Simulation summary

(331)-oriented C1b MnPtSn surface; r²SCAN; surface energy 1.18 J/m2
(001)-oriented Pd5P surface [C2/m]; r²SCAN; work function 4.67 eV
MnCo3Ge2 [P-3m1]; r²SCAN; volume 11.7 Å³/atom
(001)-oriented ScSeS surface [Pnma]; r2SCAN+rVV10; surface energy 0.55 J/m2
RbCuO2 [Cmcm]; HSE06; theoretical least direct gap 3.42 eV
Ag4TeS5 [I4/m]; derived from VASP (r2SCAN) and from the RPA on formation and cohesion (on r2SCAN's orbitals); excess of the RPA's formation energy over the functional's 0.092 eV per atom
(111)-oriented HfZn2Sn surface [P4/mmm]; r²SCAN; work function 4.38 eV
BaIn2Te2S2 [C2]; r2SCAN+rVV10; volume 33.4 Å³/atom
Fe5Co4 [I4/mmm]; r²SCAN; formation energy -0.15 eV/atom
MnCoAl5 [P4/mmm]; r²SCAN (remark: the magnetic order is undecided); largest atomic moment 3.48 μB; magnetisation 0.39 T; size of the spin polarisation at Fermi level 7 %; lead of parallel spins over the best other order 1 meV per magnetic atom
Na2Mn2S3 [C2/c]; r2SCAN+DMFT at 600 K; magnetic ions' share of the states at the poorer edge of the gap by DMFT, taken as 0 if there is no gap or a wide band sets it 38 %
TeSe [P1]; r2SCAN+rVV10; net magnetic moment 0.00 μB/atom